Simulation summary

[HISS] (010) InCdAgS3 surface (space group Cm), thickness t = 4.1 Å: ionization potential = 6.65 eV